Calculated properties

| Crystal | Space group | System | Method | Remark | Result |
|---|---|---|---|---|---|
| AlGaN₂ | P3m1 | substitutional Si on the Al site | DD-RSH-CAM | - | (+/0) donor level above the valence band 4.83 eV; (+/0) donor level below the conduction band 0.04 eV |
| rhombohedral AlF₃ | - | substitutional S on the F site | r²SCAN with HSE06 band edges | further charges may be stable | (0/−) acceptor level above the valence band 6.50 eV; (0/−) acceptor level below the conduction band 4.01 eV |